formula & symmetry & method & atomic volume [A^3/atom] \\
\hline
Sn2CGe & Pmc21 & r2SCAN & 22 \\
Be2Si2AsP3 & C2 & PBEsol & 17 \\